According to rev-vdW-DF2, Zn-precovered Ru(0001) (13.8 Zn per nm²) with adsorbed RuOF (cell cross-section 1.02 nm^2) has a net Bader charge of the adsorbate of -1.28 e, a change in surface work function after adsorption of 0.44 eV and a maximum harmonic vibrational wavenumber of the adsorbate of 497 cm^-1. According to rev-vdW-DF2, the CH3CH2C(O)CHCHCCHCH adsorbate on Mo(110) has a net Bader charge of the adsorbate of -2.29 e, a ΔWF on adsorption, 1.12 nm² per adsorbate of -0.62 eV and a maximum harmonic vibrational wavenumber of the adsorbate of 3020 cm^-1.